Calculated properties

Y diffusion via vacancies in cubic titanium(IV) carbide (TiC) [Fm-3m] (Ti-site substitutional–vacancy pair, vacancy also on the Ti site) was studied in r2SCAN, where its Bader charge of Y (in the lowest state) equals 1.67 e, its magnetic moment of Y (in the lowest state) equals 0 μB, its relaxation volume (in the lowest state) equals 7.9 Å³ and its shortest Y-C distance (in the lowest state) equals 2.30 Å.
Within r²SCAN+rVV10, the etch step (*Ge)GeCl3 + Cl2(g) → *GeCl + GeCl4(g) (Cl2 breaking the last Ge-Ge back bond; once the site has reacted with 2 HCl) on Ge(111) with a single hydrogen atom chemisorbed on each first-layer germanium atom (A$_{cell}$ = 1.25 nm²) (remark: its k-points omit Γ, so the gap may be too wide; may include the relief of strain in an etched pit) is found to have a highest occupied level of the slab (after the step, with any gaseous product gone, relative to vacuum) of -4.96 eV and a lowest unoccupied level of the slab (after the step, with any gaseous product gone, relative to vacuum) of -3.44 eV.
An added N atom (bonded to 1 O at 1.54 Å, 1 Al at 1.89 Å, 1 Ga at 2.04 Å and 1 In at 2.25 Å; 0.1 Å into the amorphous In3GaZn2O8 from the interface) at an O vacancy with added N (charge +1; 0.1 Å into the amorphous In3GaZn2O8 from the interface) in a stack of a-Al$_2$O$_3$-coated a-In$_3$GaZn$_2$O$_8$ was studied in HSE06 ΔSCF (remark: atoms' shifts narrowly missed their lab check; one small model of the interface), where its core-level N 1s binding energy (from the valence band maximum of amorphous In3GaZn2O8, calibrated to one measured line) equals 397.14 eV.
Within rev-vdW-DF2, Si-terminated MnP-type RhSi(011) slab with O in a subsurface interstitial position (in the b < a < c setting, the most weakly bound of 4 O adatoms per cell (5.1 nm⁻²), in its most stable site up to 2.15 Å beneath the surface, the others remaining adsorbed) is found to have a largest displacement of a host atom (in the cell, from all its O atoms together) of 1.16 Å and a strain energy of the host lattice (in the cell, from all its O atoms together) of 3.91 eV.
Within optB88-vdW//rev-vdW-DF2, Ti(CH3)2Cp2 adsorbed on Si-terminated C54-TiSi2(111) precovered with 5.5 I per nm² (1.82 nm² cell) (remark: the same calculation in rev-vdW-DF2 missed its lab check on clean surfaces; the surface itself rearranges) is found to have an adsorption energy (negative if bound) of -0.77 eV and a change in adsorption energy from the clean surface (positive if weaker) of 0.03 eV.
an O vacancy near the interface of amorphous Al2O3 on monolayer WSe2 (5.5 Å into the amorphous Al2O3 from interface 2, at a site bonded to 3 Al) was studied in HSE06+D3(BJ) (remark: one site in one model; one charge is only metastable; includes a wider rearrangement of the stack; an unsure charge correction; a lower structure may be missing; this method missed its lab check; includes rebonding), where its mass-weighted displacement ΔQ between the charge states (+2/+1) equals 18.3 amu^½ Å.
An ordered substitutional alloy with Si occupying 1/8 of the In sites in indium monophosphide (InP) [F-43m] (cell formula In$_7$SiP$_8$, SG F-43m, charge 0, tensile axis [111], other σ$_{ij}$ = 0) was studied in RPBE, where its true tensile stress (at 1% tensile strain) equals 0.68 GPa, its true tensile stress (at 2.5% tensile strain) equals 1.74 GPa, its true tensile stress (at 5% tensile strain) equals 3.62 GPa, its true tensile stress (at 7.5% tensile strain) equals 5.36 GPa, its true tensile stress (at 10% tensile strain) equals 6.88 GPa and its true tensile stress (at 12.5% tensile strain) equals 8.02 GPa.
Tc on Ti's site in rutile TiO2 [P42/mnm] (net spin 2 μB at charge +1 and 3 μB at charge 0) was studied in DD-r²SCAN (remark: depends on the cell's size; from an extrapolated curve; such barriers missed their lab check, and real ones can be far lower), where its classical capture barrier from the configuration-coordinate curves (electron capture at charge +1) equals 0.34 eV.
Within r2SCAN, a Zn atom (bonded to 5 O; to 4 O without the defect; 3.86 Å from the defect) at an O vacancy (charge +2; the missing O was bonded to 4 In; nearest metals In at 2.3 Å, In at 2.5 Å, In at 2.7 Å, In at 2.8 Å and Zn at 3.1 Å) in amorphous In-Zn oxide (In:Zn = 1:1) (remark: such values missed their lab check; a learned potential made the glass; includes a lasting rearrangement of the glass) is found to have a quadrupole coupling C_Q of ⁶⁷Zn of -20.9 MHz and a field-gradient asymmetry η of 0.41.
the first transition state in the aqueous cleavage of the Ti-N bond of Ti(OOH)(OH)2-NHTi(OH)3 (a cluster model of titanium nitride in peroxide) by HF2⁻ (3 further explicit waters, etchant at 1 mol/L, a path on which the metal first binds the new group; at this point: Ti-F forms) was studied in ωB97M-V/SMD//B3LYP-D4, where its Ti-N Wiberg bond order (bond to the leaving group) equals 0.53, its intrinsic atomic orbital charge on the central Ti equals 1.47 e, its intrinsic atomic orbital charge on the leaving N equals -0.93 e and its Ti-F Wiberg bond order (forming bond) equals 0.07.
S on As's site next to a vacancy of As in CuAu-I ordered InGaAs2 [P-4m2] (In and Ga in alternate (001) planes (the real alloy is mostly random), charge 0, C1 symmetry, local vibrational mode: the only one) was studied in HSE06 at r²SCAN's lattice (remark: may lie within the host's longitudinal optical band), where its harmonic wavenumber (64-site cell, one k-point) equals 278 cm-1.
The band of the umbrella of CH3 bonded to N (one mode per cell) at the reacting site after the step NMe2* → NMe* + CH3* (earlier: NMe2 is adsorbed alone) on bare Ru(0001) (1.0 nm² cell) was studied in r²SCAN+rVV10 (remark: such values missed their lab check in r2SCAN+rVV10; the product may have lower forms), where its harmonic wavenumber equals 1403 cm-1.
Within transition-state theory on r²SCAN+rVV10, the etch step (*O)3Si(CH3) + HCl(g) → (*O)2SiCl(CH3) + *OH (HCl breaking the Si-O back bond) on α-cristobalite SiO2(101) with 4.9 Si-CH3 per nm² (1.63 nm² cell) (remark: this method missed its lab check on barriers) is found to have a log10 of the rate of crossing the barrier in s⁻¹ (from the gas at 1 Torr, per free site, 25 °C) of -21.2, a log10 of the rate of crossing the barrier in s⁻¹ (from the gas at 1 Torr, per free site, 250 °C) of -11.1, a log10 of the rate of crossing the barrier in s⁻¹ (from the gas at 1 Torr, per free site, 600 °C) of -5.7, a log10 of the rate constant of crossing the barrier in s⁻¹ (from the adsorbed state, 25 °C) of -16.6, a log10 of the rate constant of crossing the barrier in s⁻¹ (from the adsorbed state, 250 °C) of -4.4 and a log10 of the rate constant of crossing the barrier in s⁻¹ (from the adsorbed state, 600 °C) of 2.0.
An O atom (bonded to 3 Zn; 3.26 Å from the defect) at an O vacancy holding one H (charge +1; as H on metal; the missing O was bonded to 5 Zn; nearest metals Zn at 1.9 Å, Zn at 2.3 Å, Zn at 2.3 Å, Zn at 2.4 Å and Zn at 2.7 Å) in amorphous Ga-Zn oxide (Ga:Zn = 1:5) was studied in r2SCAN (remark: such values missed their lab check; a learned potential made the glass), where its quadrupole coupling C_Q of ¹⁷O equals 3.72 MHz and its field-gradient asymmetry η equals 0.31.
Within RPBE//rev-vdW-DF2, the reaction SiH2I2* → SiH2I* + I* on Si/Ti-terminated Ti5Si3(0001) (remark: the program warned about an electronic state; an adsorbate has partly split; it probably has a faster way to split) is found to have an activation barrier from the adsorbed reactant of 0.24 eV.
Within RPBE//rev-vdW-DF2, CH3 adsorbed on Ir(211) precovered with 12.8 F per nm² (1.09 nm² cell) (remark: the same calculation in rev-vdW-DF2 missed its lab check on clean surfaces; the layer rearranges into a higher form than its reference, and a lower one may exist) is found to have an adsorption energy (negative if bound) of -1.15 eV and a change in adsorption energy from the clean surface (positive if weaker) of 1.03 eV.
Be on Ga's site next to interstitial H in wurtzite GaN [P63mc] (charge 0, atom: Be with 3 N at 1.70 Å, part of the defect) was studied in r²SCAN ΔSCF (remark: such values missed their lab check, which had only other elements), where its core-level Be 1s binding-energy shift (relative to Be on Ga's site at charge -1) equals 0.78 eV.
An O atom (bonded to C, and to La of the surface; accepting an H bond from O) of intact adsorbed acetylacetone (enol) on hydroxylated hexagonal La2O3(0001), with 10.0 OH per nm² (coverage 0.83 per nm²) was studied in PBEsol ΔSCF on r²SCAN+rVV10 geometries (remark: not checked against measurements; one of several forms of this termination; the surface is metastable, as it has a lower form; at best metastable, as a reacted form is lower; a bond of the surface opens; a little less sure, as it converged slowly), where its core-level O 1s binding-energy shift (relative to O bonded to C in gaseous Hacac) equals -2.77 eV.
Within PBEsol (partly with r²SCAN force constants) + T-matrix and Boltzmann transport, the Hf$_{\mathrm{Al}}$ defect in zinc-blende aluminium antimonide (+1 charge state, 1 × 10²⁰ defects per cm³, excluding phonon scattering by free carriers) (remark: the same calculation in r2SCAN missed its lab check on dopants that give free carriers) is found to have a lattice thermal conductivity at 300 K (with only the defect's mass change) of 20.4 W/(m K).
The Mo$_{\mathrm{Ga}}$ defect in beta-gallium sesquioxide (tetrahedral Ga site, charge state +1, 2 unpaired electrons) was studied in r2SCAN, where its on-site force constant of Mo (softest direction) equals 17.9 eV/Å², its on-site force constant of Mo (intermediate direction) equals 26.5 eV/Å² and its on-site force constant of Mo (stiffest direction) equals 36.5 eV/Å².
The Zr$_{\mathrm{Ga}}$ defect in zinc-blende gallium monoarsenide [F-43m] (charge 0, spin 1/2, about D2 symmetry, nucleus: Ga with 4 As at 2.44 to 2.45 Å, 8.04 Å from the atom with the most spin, mean of 4 alike) was studied in PBEsol on HSE06 geometries (remark: the isotropic part lacks core polarization), where its isotropic ⁶⁹Ga hyperfine coupling a equals 8.81 MHz and its axial ⁶⁹Ga hyperfine coupling b (A∥ = a + 2b) equals 0.31 MHz.
Within r2SCAN, an O atom (bonded to 3 Ga; 3.03 Å from the defect) at interstitial H (charge -1; as a hydroxyl; nearest metals Ga at 2.3 Å, Ga at 2.4 Å, Ga at 2.6 Å, Zn at 2.7 Å and Ga at 3.1 Å) in amorphous Ga-Zn-O with Ga:Zn = 5:1 (remark: not checked against measurements; a learned potential made the glass; metals trap two of the electrons; without the cell's charged background, about 0.2 eV higher per unit of positive charge; with the core hole its sign may differ) is found to have an initial-state O 1s binding-energy shift (relative to its element's mean in the defect-free film) of -0.57 eV and an initial-state O 1s binding-energy shift (relative to the same atom without the defect) of -0.13 eV.
Within HSE06, the Li$_{\mathrm{B}}$ defect in c-boron monoarsenide is found to have a distance from the Li atom to its nearest neighbour, B (charge +1) of 2.18 Å, a displacement of the Li atom from the lattice site (charge +1) of 1.81 Å, a distance from the Li atom to its nearest neighbour, As (charge -1) of 2.17 Å and a displacement of the Li atom from the lattice site (charge -1) of 0.04 Å.
Within r²SCAN on HSE06 geometries, the (V$_{\mathrm{Ge}}$ + Hf$_{\mathrm{Ge}}$) complex in alpha-quartz germanium(IV) oxide [P3$_1$21] (charge -1, spin 1/2, about C1 symmetry, nucleus: O with 1 O at 1.31 Å and 1 Hf at 2.57 Å, part of the defect and with the most spin) is found to have a quadrupole coupling eQVzz/h of ¹⁷O of 17.3 MHz and a net spin on the atom (in its Voronoi cell) of 0.636 electrons.